According to one-shot HSE06 on r2SCAN+rVV10 orbitals and geometries, a Pca2_1 ZrO2 (111) slab in vacuum (6 cation layers) (polarization along c, 1×2 surface cell, positive and negative polar surfaces bearing 2 OH⁻ and 2 H⁺ respectively, Y-doped (2 on Zr sites, with 1 O vacancy, per 92 Å² cell), dopants in the surface cation layer on the positive side) (remark: not checked against measurements) has a solution energy (taking up bixbyite Y2O3 and giving off monoclinic ZrO2) of -1.061 eV per Y.